According to r2SCAN+rVV10, the ligand transfer F* + HCl → Cl* + HF, which hands Cl to a top Pb atom (originally bonded to 7 F) on (111) crystal plane of beta-phase PbF₂, as a surface (1.35 nm² cell) (remark: may include a rearrangement of the surface; other bonds change too) has an equilibrium length of the newly formed Cl-Pb bond in the optimized product structure of 3.04 Å.